Computed values

Crystal	Space group	Functional	Spontaneous magnetization [T]
Ba2CoNpO6	Fm-3m	r2SCAN+U	0.32